Simulation summary

Calculations on rhodium on the silicon site (Rh_{Si}) in Zn₂SiO₄-II (on 1 of 6 sublattice sites) with r2SCAN yield a ΔE_sub of 9.40 eV.